First-principles data

With RPBE//rev-vdW-DF2, we obtain for Al(C2H5)3 adsorbed on Al-terminated Al3Ti(110) precovered with 7.1 Br per nm² (in-plane cell area 1.4 nm²) (remark: the same calculation in rev-vdW-DF2 missed its lab check on clean surfaces; the surface itself rearranges; the layer has a lower arrangement that the search missed; the search may have missed a lower arrangement of the layer; may include a further rebuilding of the surface) an adsorption energy E_ads (negative = bound) of 0.38 eV.
Calculations on CH3C(CH2)CH3 adsorbed on the Al/Cu-terminated (001) surface of η2-CuAl, indexed with b < c < a with r2SCAN+rVV10//rev-vdW-DF2 (remark: the same calculation in rev-vdW-DF2 missed its lab check) yield an adsorption energy E_ads (negative = bound) of -1.10 eV and a formation energy relative to CH4(g) and H2(g) of 2.60 eV.
Calculations on C2H4 adsorbate on the Si-terminated (011) surface of PtSi (axis setting b < a < c) precovered with 15.8 Si atoms per nm² (in-plane cell area 1.58 nm²) with RPBE//rev-vdW-DF2 (remark: the same calculation in rev-vdW-DF2 missed its lab check on clean surfaces; the surface itself rearranges; the layer rearranges into a higher form than its reference, and a lower one may exist; the search may have missed a lower arrangement of the layer) yield an adsorption energy E_ads (negative = bound) of -1.12 eV and an adsorption energy penalty vs. the clean surface (positive = weaker binding) of 0.20 eV.
Calculations on Ir(C2H4)2(acac) adsorbed on Ir(111) precovered with 5.0 C2H5 per nm² (1.61 nm² cell, acac: acetylacetonate) with rev-vdW-DF2 (remark: this method missed its lab check on clean surfaces) yield an adsorption energy E_ads (negative = bound) of -0.78 eV.
With ωB97M-V//r2SCAN+rVV10, we obtain for W(NtBu)2(NMe2)2 adsorbed on bare wurtzite ZnO(10-10) (adsorbed as the whole molecule, 0.54 per square nanometre) (remark: not checked against measurements) an adsorption energy (negative if bound) of -3.56 eV.
With RPBE//rev-vdW-DF2, we obtain for CO adsorbed on the Ru/Si-terminated (110) facet of RuSi with CsCl-type structure at an O precoverage of 12.3 per nm² (in-plane cell area 0.97 nm²) (remark: the same calculation in rev-vdW-DF2 missed its lab check on clean surfaces; the surface itself rearranges; the layer rearranges into a lower form than its reference; the search may have missed a lower arrangement of the layer; may include a further rebuilding of the surface) an adsorption energy E_ads (negative = bound) of -0.62 eV and an adsorption energy penalty vs. the clean surface (positive = weaker binding) of 0.77 eV.
Calculations on CO2 adsorbed on Al-terminated RuAl(100) precovered with 11.2 CO per nm² (1.07 nm² cell) with RPBE//rev-vdW-DF2 (remark: the same calculation in rev-vdW-DF2 missed its lab check on clean surfaces; an adsorbed state may be short-lived) yield an adsorption energy E_ads (negative = bound) of 0.03 eV.
With rev-vdW-DF2, we obtain for CH3 adsorbed on Ru(10-15) precovered with 2.2 tmm per nm² (1.35 nm² cell, tmm: trimethylenemethane) (remark: this method missed its lab check on clean surfaces; the layer rearranges into a lower form than its reference; the layer has a lower arrangement that the search missed; the search may have missed a lower arrangement of the layer) an adsorption energy E_ads (negative = bound) of -2.44 eV and an adsorption energy penalty vs. the clean surface (positive = weaker binding) of 0.19 eV.
Calculations on AlMe2(OiPr) adsorbed on fluorinated anatase TiO2(101), with 5.2 terminal F and 5.2 bridging F per nm² (adsorbed as the whole molecule, 0.86 per square nanometre) with RPBE-D3//r2SCAN+rVV10 (remark: not checked against measurements; counts from the monomer, though the vapour can be largely dimers) yield an adsorption energy (negative if bound) of -1.38 eV.
With r2SCAN+rVV10, we obtain for O2 on β-Si3N4(0001) (6.0 Cl/nm², 6.0 NH/nm²) (adsorbed as the whole molecule, 0.67 per square nanometre) (remark: not checked against measurements) an adsorption energy (negative if bound) of -0.10 eV.
With RPBE//rev-vdW-DF2, we obtain for Al(N(CH3)2)3 adsorbed on Al/Sc-terminated Al3Sc(111) precovered with 7.9 Br per nm² (in-plane cell area 2.03 nm²) (remark: the same calculation in rev-vdW-DF2 missed its lab check on clean surfaces) an adsorption energy E_ads (negative = bound) of 0.44 eV.
Calculations on MoO2Cl2/Si(100)-(2×1)-Br (one Br bonded to each dimer atom) (adsorbed as the whole molecule, 0.85 per square nanometre) with RPBE-D3//r2SCAN+rVV10 (remark: not checked against measurements; at best metastable, as a reacted form is lower in r2SCAN+rVV10) yield an adsorption energy (negative if bound) of -0.34 eV.
Calculations on aniline adsorbed on α-cristobalite SiO2(101) with 4.9 Si-H per nm² (adsorbed as the whole molecule, 0.61 per square nanometre) with HSE06-D3//r2SCAN+rVV10 (remark: not checked against measurements) yield an adsorption energy (negative if bound) of -0.55 eV.
Calculations on Co(iPr-dad)2 adsorbed on Si-terminated CoSi2(111) precovered with 16.1 Si per nm² (1.49 nm² cell, iPr-dad: 1,4-diisopropyl-1,4-diazabutadiene) with RPBE//rev-vdW-DF2 (remark: the same calculation in rev-vdW-DF2 missed its lab check on clean surfaces) yield an adsorption energy E_ads (negative = bound) of 0.40 eV.
With optB88-vdW//rev-vdW-DF2, we obtain for WO2Cl2 adsorbed on Si-terminated tetragonal WSi2(112) precovered with 12.1 O per nm² (1.24 nm² cell) (remark: the same calculation in rev-vdW-DF2 missed its lab check on clean surfaces; the surface itself rearranges; the layer rearranges into a higher form than its reference, and a lower one may exist; an adsorbed state may be short-lived; it may split as it lands; may include a further rebuilding of the surface) an adsorption energy E_ads (negative = bound) of -1.24 eV and an adsorption energy penalty vs. the clean surface (positive = weaker binding) of 1.74 eV.
With rev-vdW-DF2//r2SCAN+rVV10, we obtain for CoCp2 adsorbed on hydroxylated bixbyite Y2O3(111), with 3.1 bridging OH per nm² (coverage 0.52 per nm², intact) (remark: not checked against measurements) an adsorption energy (negative if bound) of -0.76 eV.